1. wurtzite GaN with Sr on 4.17% of the cation sites and Ge on 4.17% of the cation sites, stress-free, one quasi-random Ga44Sr2Ge2N48 cell: r2SCAN (remark: not checked against measurements) electromechanical coupling factor kt² 1.4 %
2. Mg-substituted wurtzite ZnS (33.3% cation-site substitution), 0 GPa, Zn$_{32}$Mg$_{16}$S$_{48}$ quasirandom supercell, single configuration: r2SCAN (remark: not checked against measurements) electromechanical coupling factor kt² 1.2 %